Computed values

Compound	Symmetry	Theory	Result
TlSrF3	R3c	HSE06	calculated band gap 5.50 eV
C8H9NO6	Pc	r²SCAN+rVV10 shifted to the HSE06 gap	onset of direct absorption at 1 per μm 5.37 eV; calculated onset above band gap 0.27 eV; onset of direct absorption at 10 per μm 5.56 eV; direct absorption at 589 nm 0.00 per μm; efficiency of an ideal solar cell 0.5 μm thick by direct absorption 0.0 %
Ca2B5O9Br	Pnn2	r2SCAN	elastic constant (C44) 62.4 GPa; elastic constant (C55) 53.3 GPa; elastic constant (C66) 24.1 GPa
Mg3PdCu	Cmcm	r2SCAN	elastic constant (C44) 60.1 GPa; elastic constant (C55) 22.5 GPa; elastic constant (C66) 58.8 GPa